Formula	Space group	Functional	Volume [Å³/atom]
cubic In4SnTe4	Pa-3	HSE06 hybrid DFT	35.1